First-principles data

untwisted (0°) bilayer GaSe under in-plane interlayer translation from AbbA BccB to AbbA CaaC, P_⊥ = 8 GPa, sites bottom → top, anions uppercase by LDA (remark: not checked against measurements) -> 2D elastic coefficient C11 for an individual layer 80.8 N/m, 2D elastic coefficient C12 for an individual layer 19.1 N/m